MnP-type CoP by LAK → lattice parameter a 5.080 angstrom, cell parameter along the b axis 3.273 angstrom, c-axis length 5.613 angstrom; vs observed: a = 5.6 Å (oP8, on the paper's own axes)